Crystal, System, Functional, Remark, "Transition-state energy relative to that on the clean surface, both referenced to the gas phase [eV]"
splitting of N2H4* into 2 NH2* on the ruthenium (10-15) facet bearing an acetylacetonate (acac) adlayer of 1.8 ligands per nm², "1.69 nm² cell, acac: acetylacetonate", optB88-vdW//rev-vdW-DF2, the same calculation in rev-vdW-DF2 missed its lab check on clean surfaces' barriers; the clean surface's cell may differ in width, -0.34
step N2H4* → NH2NH* + H* on hfac-precovered Ir(211) (1.6 hfac/nm²), "1.82 nm² cell, hfac: hexafluoroacetylacetonate", r2SCAN+rVV10//rev-vdW-DF2, the same calculation in rev-vdW-DF2 missed its lab check on clean surfaces' barriers; the clean surface's cell may differ in width, -0.31
decomposition of SiH3Cl* to SiH2Cl* + H* on Co/Si-terminated CoSi(100) preloaded with 1.9 (EtCp)/nm², 1.56 nm² cell, RPBE//rev-vdW-DF2, the clean surface's value is doubtful; the clean surface's cell may differ in width, 0.14
HCOOH* → HCOO* + H* on Mo(321) already carrying 5.4 × 10¹⁴ I adatoms/cm², 1.11 nm² cell, optB88-vdW//rev-vdW-DF2, the same calculation in rev-vdW-DF2 missed its lab check on clean surfaces' barriers, 0.85
reaction Co(tmeda)Cl2* → Co(tmeda)Cl* + Cl* on Si-terminated CoSi2(111) precovered with 2.7 N(CH3)2 per nm², "1.49 nm² cell, tmeda: tetramethylethylenediamine", RPBE//rev-vdW-DF2, "the clean surface was searched harder than the layer; only an estimate, as no saddle converged; it binds differently on the clean surface", 1.31
reaction Rh(hfac)(CO)2* → Rh(CO)2* + hfac* on Rh(111) precovered with 2.5 I per nm², "1.57 nm² cell, hfac: hexafluoroacetylacetonate", r2SCAN+rVV10//rev-vdW-DF2, "the same calculation in rev-vdW-DF2 missed its lab check on clean surfaces' barriers; the barrier may be too high, as the path starts above the reactants' lowest state; the slab's lower magnetic state isn't used; the clean surface's cell may differ in width", 0.42